First-principles data

| Formula | Symmetry | System | Theory | Remark | Result |
|---|---|---|---|---|---|
| GeSiO₄ | Pmmm, No. 47 | F substituting for O (next to 3 Ge), 1 out of 32 | r²SCAN | - | cell length a 2.788 Å; b lattice parameter 6.096 Å; cell parameter along the c axis 6.161 Å; average distance from the impurity site to the 3 nearest atoms 1.985 Å; relative variation of the volume per atom 2.044 % |
| CoAl2 | Fm-3m | - | HSE06 | - | calculated electronic band gap 0.00 eV |
| Ni₃Fe₄Cu | Cmmm, No. 65 | - | EAM (force field) | - | V/N 11.5 Å³/atom |
| AuSiAs | P1, No. 1 | P substituting for Si (site 2 of 2), 1 out of 12 | r²SCAN | - | ΔE_sub 0.28 eV |
| ScNiF₅ | C2/c, No. 15 | neutral Ni vacancy, supercell size: 28 atoms | r²SCAN+rVV10 | not the ground state; doubtful: the run may have ended in a false, metastable or unconverged electronic or spin state | calculated largest energy gap near the Fermi level 2.381 eV; calculated energy gap between occupied and unoccupied states 0.103 eV |
| Ba₂CdPoO₆ | Fm3̄m, No. 225 | N substituting for O, 1 out of 24 | HSE06 | - | calculated largest energy gap near the Fermi level 0.356 eV; calculated energy gap between occupied and unoccupied states 0.356 eV; total spin magnetic moment of the cell 1 μ_B; maximum local spin moment 0.605 μ_B |
| rhombohedral La₂CoMnO₆ | - | - | r²SCAN+rVV10 | - | electronic DOS in a window of about ±0.4 eV centered on the Fermi energy 0.277 states/eV per atom; spin polarization around the Fermi energy -99.25 %; maximum local spin moment 2.752 μ_B |
| ScZn2SbO6 | R3 | neutral Sb vacancy, 40-atom cell | evGW0@r²SCAN | - | calculated largest energy gap near the Fermi level 2.250 eV |
| La₃Pt₃Ge | P1̄, No. 2 | neutral Ge vacancy, supercell size: 28 atoms | HSE12 | - | electronic DOS in a window of about ±0.4 eV centered on the Fermi energy 0.542 states/eV per atom |
| Ga₂PAs(010) surface | P2₁/m, No. 11 | 5.9 Å thin film | PET-OMAD-S (machine-learned potential) | - | specific surface energy 0.74 J m-2 |
| Mg₈Pd₂Sn₃ | Cmmm, No. 65 | - | PBEsol | - | V/N 21.9 Å³/atom |
| SrAg₆Sn₂ | P4/mmm, No. 123 | neutral Sn vacancy, 36-atom host supercell, chemical potentials taken from the elemental phases | r²SCAN+SOC | doubtful: it includes the strain energy of another functional's geometry | defect formation energy 1.31 eV |
| Nb₂CrRuN₂(110) surface | P4mm, No. 99 | 4.3 Å thin film | r²SCAN | - | calculated electronic band gap 0.00 eV |
| Zr2Co2Al | Immm | (100) surface, 6.0 Å film | LDA | doubtful: it includes the strain energy of another functional's geometry | specific surface energy 2.26 J m-2 |
| YbMgGe | Pnma, No. 62 | neutral Ge antisite on the Mg site, supercell size: 24 atoms | r²SCAN | doubtful | electronic DOS in a window of about ±0.4 eV centered on the Fermi energy 4.437 states/eV per atom |
| rutile (TiO₂) | - | Y substituting for Ti, 1 out of 8 | SevenNet-0+D3(BJ) (machine-learned potential) | doubtful | ΔE_sub 0.90 eV |
| CdHgZnSe₃(010) surface | Cm, No. 8 | 6.3 Å thin film | HSE06 | - | specific surface energy 0.29 J m-2 |
| BaSr₃Zn₂(110) surface | P4mm, No. 99 | 5.5 Å thin film | r²SCAN | - | average nearest-neighbor distance 3.203 Å; slab thickness between the outermost nuclei 3.187 Å; shortest nearest-neighbor distance 3.174 Å |
| Cs2LiPO4 | Cmc21 | neutral Li vacancy, 32-atom cell, from the pure elements | r²SCAN+rVV10 | doubtful: it includes the strain energy of another functional's geometry | defect formation energy 4.99 eV |
| Mg₂ZrO₄ | C2/m, No. 12 | neutral Zr vacancy, supercell size: 42 atoms | HISS | - | calculated largest energy gap near the Fermi level 2.524 eV; calculated energy gap between occupied and unoccupied states 1.285 eV; total spin magnetic moment of the cell 4 μ_B; maximum local spin moment 0.820 μ_B |
| Ca2Au3Ga4Al | P-4m2 | neutral O interstitial, 30-atom cell, from the pure elements | r²SCAN | - | defect formation energy -3.31 eV |
| Sr₃CaZn₂(110) surface | P4mm, No. 99 | 5.4 Å thin film | r²SCAN+SOC | - | E_vac − E_F 2.65 eV |
| Ru₄Ir₄Ni | I4/mmm, No. 139 | - | SevenNet-l3i5 (machine-learned potential) | - | V/N 14.0 Å³/atom |
| Cs₂BaCd₂O₄ | C2/m, No. 12 | - | LDA | - | CBM effective mass 0.36 m₀ |
| V₁₂Al₃Sn | Fm3̄, No. 202 | - | HSE06 | - | V/N 13.9 Å³/atom |
| VPd₂Zn | P4/mmm, No. 123 | - | SevenNet-l3i5 (machine-learned potential) | - | C44 52.50 GPa; Poisson's ratio (Hill) 0.356; aggregate compressional wave velocity V_P 4.308 km s⁻¹; v_t (polycrystal) 2.038 km s⁻¹; Θ_D (elastic) 279.6 K |
| NbPd₂Al₃ | P4/mmm, No. 123 | vanadium substituting for Nb, 1 out of 4 | PBEsol | - | electronic DOS in a window of about ±0.4 eV centered on the Fermi energy 0.404 states/eV per atom |
| InGeTe₂(112̄0) surface | R3̄m, No. 166 | 6.4 Å thin film | PBEsol | - | electronic DOS in a window of about ±0.2 eV centered on the Fermi energy 0.328 states/eV per atom |
| Pb₂SeTe | P4/nmm, No. 129 | neutral Pb antisite on the Se site, supercell size: 32 atoms | mTASK | doubtful: the moment doesn't fit the electron count, so bands are partly filled on this k-mesh | calculated energy gap between occupied and unoccupied states 0.000 eV |
| ZrBr2I2 | P-1 | neutral Zr vacancy, 30-atom cell | PBE0 | - | calculated largest energy gap near the Fermi level 2.470 eV; calculated energy gap between occupied and unoccupied states 2.470 eV |
| MgCd₃HgTe₅(010) surface | Cm, No. 8 | 9.2 Å thin film | PBEsol | - | E_vac − E_VBM 5.32 eV |
| Na₂TlBiI₆ | R3, No. 146 | neutral Tl antisite on the Na site (site 2 of 2), 30-atom host supercell, chemical potentials taken from the elemental phases | SevenNet-l3i5 (machine-learned potential) | - | defect formation energy 1.14 eV |